Calculated properties

Cr3CoN (Cmcm)
functional: r²SCAN
avg. Bader vol. (Cr): 10.5 Å³
avg. Bader vol. (Co): 14.4 Å³
avg. Bader vol. (N): 9.2 Å³

orthorhombic strontium magnesium silicide (SrMgSi) (Pnma, no. 62)
functional: r²SCAN
avg. Bader vol. (Sr): 20.7 Å³
avg. Bader vol. (Mg): 8.3 Å³
avg. Bader vol. (Si): 47.2 Å³

orthorhombic CaMgIn intermetallic (Pnma, no. 62)
functional: r²SCAN
avg. Bader vol. (Ca): 16.6 Å³
avg. Bader vol. (Mg): 10.9 Å³
avg. Bader vol. (In): 55.1 Å³

monoclinic MgGa2S4 (magnesium thiogallate) (C2/c, no. 15)
functional: r²SCAN
avg. Bader vol. (Mg): 5.8 Å³
avg. Bader vol. (Ga): 12.5 Å³
avg. Bader vol. (S): 29.1 Å³

LiGeSbTe3 (P3m1)
functional: r2SCAN+rVV10
avg. Bader vol. (Li): 4.2 Å³
avg. Bader vol. (Ge): 20.5 Å³
avg. Bader vol. (Sb): 24.8 Å³
avg. Bader vol. (Te): 38.8 Å³

Cs2Au3Sb4 (Fmmm)
functional: r2SCAN+rVV10
avg. Bader vol. (Cs): 38.5 Å³
avg. Bader vol. (Au): 29.1 Å³
avg. Bader vol. (Sb): 35.4 Å³

orthorhombic rubidium lead molybdenum fluoride (RbPbMoF6) (Imma, no. 74)
functional: r2SCAN+U
avg. Bader vol. (Rb): 28.7 Å³
avg. Bader vol. (Pb): 21.2 Å³
avg. Bader vol. (Mo): 13.2 Å³
avg. Bader vol. (F): 16.4 Å³

tetragonal Mn8Co intermetallic (I4/mmm, no. 139)
functional: r²SCAN
avg. Bader vol. (Mn): 14.0 Å³
avg. Bader vol. (Co): 14.6 Å³

RaMn2F6 (P-31m)
functional: r2SCAN+U
avg. Bader vol. (Ra): 30.9 Å³
avg. Bader vol. (Mn): 10.0 Å³
avg. Bader vol. (F): 17.0 Å³

rhombohedral lead iron indium oxide (PbFeIn2O6) (R3, no. 146)
functional: r2SCAN+U
avg. Bader vol. (Pb): 17.1 Å³
avg. Bader vol. (Fe): 8.2 Å³
avg. Bader vol. (In): 12.0 Å³
avg. Bader vol. (O): 13.1 Å³

monoclinic Ni4AuGa intermetallic (C2/m, no. 12)
functional: r²SCAN
avg. Bader vol. (Ni): 11.1 Å³
avg. Bader vol. (Au): 17.2 Å³
avg. Bader vol. (Ga): 11.1 Å³

monoclinic scandium selenide (Sc5Se6) (C2/m, no. 12)
functional: r²SCAN
avg. Bader vol. (Sc): 11.2 Å³
avg. Bader vol. (Se): 30.7 Å³

LaIBr2 (Cmcm)
functional: r2SCAN+rVV10
avg. Bader vol. (La): 21.4 Å³
avg. Bader vol. (I): 43.7 Å³
avg. Bader vol. (Br): 32.3 Å³

tetragonal KGe2Cl5 (I4/mcm, no. 140)
functional: r2SCAN+rVV10
avg. Bader vol. (K): 20.6 Å³
avg. Bader vol. (Ge): 18.0 Å³
avg. Bader vol. (Cl): 29.4 Å³

monoclinic Ba3Mg4Ag2 intermetallic (C2/m, no. 12)
functional: r²SCAN
avg. Bader vol. (Ba): 34.4 Å³
avg. Bader vol. (Mg): 26.9 Å³
avg. Bader vol. (Ag): 46.7 Å³

monoclinic KNbOCl4 (C2, no. 5)
functional: r2SCAN+rVV10
avg. Bader vol. (K): 20.2 Å³
avg. Bader vol. (Nb): 10.4 Å³
avg. Bader vol. (O): 15.0 Å³
avg. Bader vol. (Cl): 29.9 Å³

monoclinic KFe2Mo2O10H3 (C2/m, no. 12)
functional: r2SCAN+U
avg. Bader vol. (K): 18.6 Å³
avg. Bader vol. (Fe): 9.9 Å³
avg. Bader vol. (Mo): 10.9 Å³
avg. Bader vol. (O): 15.8 Å³
avg. Bader vol. (H): 1.7 Å³

triclinic strontium vanadium oxide (Sr3V2O6) (P-1, no. 2)
functional: r2SCAN+U
avg. Bader vol. (Sr): 16.0 Å³
avg. Bader vol. (V): 8.5 Å³
avg. Bader vol. (O): 13.5 Å³

Cs3BiV2O8 (P-3m1)
functional: r²SCAN
avg. Bader vol. (Cs): 34.2 Å³
avg. Bader vol. (Bi): 17.5 Å³
avg. Bader vol. (V): 7.5 Å³
avg. Bader vol. (O): 17.5 Å³

monoclinic platinum copper phosphide (Pt6Cu5P) (C2/m, no. 12)
functional: r²SCAN
avg. Bader vol. (Pt): 16.6 Å³
avg. Bader vol. (Cu): 10.0 Å³
avg. Bader vol. (P): 11.3 Å³

alpha-tellurium monoiodide (P-1, no. 2)
functional: r2SCAN+rVV10
avg. Bader vol. (Te): 33.9 Å³
avg. Bader vol. (I): 44.1 Å³

rhombohedral BaAu2Sn intermetallic (R-3m, no. 166)
functional: r²SCAN
avg. Bader vol. (Ba): 27.8 Å³
avg. Bader vol. (Au): 28.8 Å³
avg. Bader vol. (Sn): 26.2 Å³

cubic ZrCo4Ag intermetallic (F-43m, no. 216)
functional: r²SCAN
avg. Bader vol. (Zr): 13.1 Å³
avg. Bader vol. (Co): 12.7 Å³
avg. Bader vol. (Ag): 16.9 Å³

tetragonal Ti2Ir2Au intermetallic (P4/mbm, no. 127)
functional: r²SCAN
avg. Bader vol. (Ti): 9.1 Å³
avg. Bader vol. (Ir): 20.4 Å³
avg. Bader vol. (Au): 20.4 Å³